DFT results

ZnCd<sub>2</sub>Hg<sub>2</sub>Te<sub>5</sub> (I-4m2), C interstitial / r²SCAN+rVV10 / binding energy for single-C insertion -4.53 eV / excess volume of the cell with one added C atom over the pristine cell -6.0 Å3 / net spin moment change of the simulation cell after inserting one carbon atom 0.00 μ_B
Fe2Si3 (P-3m1) / r²SCAN / atomic volume 11.6 Å^3/atom